{"formula": "LiCu10Ta4Ni2S16", "sg": "P-4m2", "xc": "r2SCAN+rVV10", "remark": "the magnetic order is undecided", "magnetic moment [μB per atom]": 0.03}